{"formula": "WMo2VS8", "sg": "P-6m2", "case": "neutral O_i center, 36-atom supercell, referenced to the pure elements", "xc": "r2SCAN+rVV10", "E_f [eV]": 0.97}
{"formula": "MgAl2Se4", "sg": "P-42m", "case": "neutral Al_Mg center, 28-atom supercell, referenced to the pure elements", "xc": "SevenNet-0 (machine-learned potential)", "E_f [eV]": 0.57}
{"formula": "HfPdNiAl", "sg": "P-3m1", "case": "neutral Pd_Hf center, 32-atom supercell, referenced to the pure elements", "xc": "HSE06", "remark": "doubtful: it includes the strain energy of another functional's geometry", "E_f [eV]": 1.88}
{"formula": "TlCoB2O6", "sg": "R-3", "case": "neutral V_O center, 30-atom supercell, referenced to the pure elements", "xc": "r2SCAN+rVV10", "remark": "doubtful: it includes the strain energy of another functional's geometry", "E_f [eV]": 4.25}
{"formula": "AgGa6Sn", "sg": "P4/mmm", "case": "neutral Ga_Ag center, 32-atom supercell, referenced to the pure elements", "xc": "PET-MAD-S 1.6 (machine-learned potential)", "remark": "doubtful: it relaxed to a cell whose proportions differ from the given one's by over 8%", "E_f [eV]": 0.22}
{"formula": "Sn4GeS4Se", "sg": "Cm", "case": "neutral Ge_i center, 30-atom supercell, referenced to the pure elements", "xc": "PET-OMAD-S (machine-learned potential)", "E_f [eV]": 1.52}
{"formula": "Sr2TiPbO6", "sg": "P21/c", "case": "neutral V_O center (site 1 of 3), 40-atom supercell, referenced to the pure elements", "xc": "r2SCAN+rVV10", "E_f [eV]": 2.63}
{"formula": "BaPt2Ga2", "sg": "I4/mmm", "case": "neutral V_Ga center, 25-atom supercell, referenced to the pure elements", "xc": "PBEsol", "E_f [eV]": 1.69}
{"formula": "InAl2Sb3", "sg": "Pm", "case": "neutral In vacancy (site 2 of 2), 24-atom cell, from the pure elements", "xc": "HSE06", "remark": "doubtful: it includes the strain energy of another functional's geometry", "E_f [eV]": 3.20}
{"formula": "Hf4S2Se5Te", "sg": "P3m1", "case": "neutral Se_S center (site 2 of 2), 48-atom supercell, referenced to the pure elements", "xc": "HSE06+D3(BJ)", "remark": "doubtful: it includes the strain energy of another functional's geometry", "E_f [eV]": 0.46}
{"formula": "La2RuPt3As4", "sg": "P-4m2", "case": "neutral V_La center, 30-atom supercell, referenced to the pure elements", "xc": "PET-OMat-S (machine-learned potential)", "E_f [eV]": 3.71}
{"formula": "Mg3Ir2RhSn3", "sg": "P-62m", "case": "neutral Rh interstitial, 27-atom cell, from the pure elements", "xc": "r2SCAN+SOC", "remark": "doubtful: it includes the strain energy of another functional's geometry", "E_f [eV]": 1.67}
{"formula": "ScMo2Al4", "sg": "I4/mmm", "case": "neutral C interstitial, 28-atom cell, from the pure elements", "xc": "HSE06", "remark": "doubtful: it includes the strain energy of another functional's geometry", "E_f [eV]": 1.50}
{"formula": "Sn2SiGe2", "sg": "P1", "case": "neutral Sn_i center, 30-atom supercell, referenced to the pure elements", "xc": "optB88-vdW", "remark": "doubtful: it includes the strain energy of another functional's geometry", "E_f [eV]": 2.81}
{"formula": "ScAgPtO4", "sg": "Imma", "case": "neutral O vacancy (next to 1 Ag, 1 Pt and 2 Sc), 28-atom cell, from the pure elements", "xc": "MACE-MPA-0 (machine-learned potential)", "E_f [eV]": 2.57}
{"formula": "Ni5AgIn9", "sg": "P31m", "case": "neutral V_In center (next to 1 Ag, 6 In and 5 Ni), 30-atom supercell, referenced to the pure elements", "xc": "HSE06", "remark": "doubtful: it includes the strain energy of another functional's geometry", "E_f [eV]": 1.70}
{"formula": "TaNbMo2C2", "sg": "P3m1", "case": "neutral V_C center (next to 3 Mo and 3 Nb), 24-atom supercell, referenced to the pure elements", "xc": "LDA", "remark": "doubtful: it includes the strain energy of another functional's geometry", "E_f [eV]": 2.53}
{"formula": "TiTa5Pt2", "sg": "P-4m2", "case": "neutral Ta vacancy (next to 2 Ti), 32-atom cell, from the pure elements", "xc": "r2SCAN", "E_f [eV]": 2.73}
{"formula": "Hf3Zr3NiBi2", "sg": "P31m", "case": "neutral V_Hf center, 27-atom supercell, referenced to the pure elements", "xc": "optB88-vdW", "remark": "doubtful: it includes the strain energy of another functional's geometry", "E_f [eV]": 2.55}
{"formula": "Ag2Sn", "sg": "P-62m", "case": "neutral Ag vacancy (13-fold site), 27-atom cell, Sn-rich", "xc": "SevenNet-0 (machine-learned potential)", "E_f [eV]": -0.15}
{"formula": "RbKMgH4", "sg": "I4mm", "case": "neutral V_Mg center, 63-atom supercell, referenced to the pure elements", "xc": "PBEsol+D3", "remark": "doubtful: it includes the strain energy of another functional's geometry", "E_f [eV]": 5.88}
{"formula": "Cd3Ga2GeO8", "sg": "Cm", "case": "neutral V_O center (site 7 of 8), 28-atom supercell, referenced to the pure elements", "xc": "r2SCAN+rVV10", "E_f [eV]": 4.93}
{"formula": "Hf2TiPt9", "sg": "P4/mmm", "case": "neutral N interstitial, 24-atom cell, from the pure elements", "xc": "PBEsol", "E_f [eV]": 2.40}
{"formula": "CeTe2", "sg": "P4/nmm", "case": "neutral Te vacancy (8-fold site), 24-atom cell, Ce-rich", "xc": "MACE-MPA-0 (machine-learned potential)", "E_f [eV]": -1.61}
{"formula": "SrAu2ZnGa", "sg": "I-4m2", "case": "neutral Sr interstitial, 25-atom cell, from the pure elements", "xc": "PBEsol", "E_f [eV]": 1.74}
{"formula": "Sn3GeSi2", "sg": "Cm", "case": "neutral Sn_Ge center (next to 1 Si and 3 Sn), 36-atom supercell, referenced to the pure elements", "xc": "optB88-vdW", "remark": "doubtful: it includes the strain energy of another functional's geometry", "E_f [eV]": 0.36}
{"formula": "PbSnS2", "sg": "P-1", "case": "neutral S_Sn center, 32-atom supercell, referenced to the pure elements", "xc": "r2SCAN+rVV10", "remark": "doubtful: the cells may differ in a second way, such as a distortion that only some of them made, so their differences needn't come from the stated change", "E_f [eV]": 1.02}
{"formula": "Hf2Pd9Bi", "sg": "P4/mmm", "case": "neutral V_Pd center (site 3 of 4), 24-atom supercell, referenced to the pure elements", "xc": "vdW-DF2", "remark": "doubtful: it includes the strain energy of another functional's geometry", "E_f [eV]": 1.01}
{"formula": "HfZrGe2", "sg": "R-3m", "case": "neutral V_Ge center, 52-atom supercell, referenced to the pure elements", "xc": "SCAN+rVV10", "remark": "doubtful: it includes the strain energy of another functional's geometry", "E_f [eV]": 2.78}
{"formula": "NbMo3S8", "case": "neutral Mo vacancy (site 2 of 3) in a sheet, 36-atom cell, from the pure elements", "xc": "HSE06", "remark": "doubtful: it includes the strain energy of another functional's geometry", "E_f [eV]": 8.05}
{"formula": "WMoS2Te2", "sg": "Pm", "case": "neutral S_Te center (site 4 of 4), 24-atom supercell, referenced to the pure elements", "xc": "LDA", "remark": "doubtful: it includes the strain energy of another functional's geometry", "E_f [eV]": -1.68}
{"formula": "BaCuN", "sg": "P-1", "case": "neutral V_N center (site 2 of 2), 36-atom supercell, referenced to the pure elements", "xc": "r2SCAN+D4", "remark": "doubtful: it includes the strain energy of another functional's geometry", "E_f [eV]": 2.08}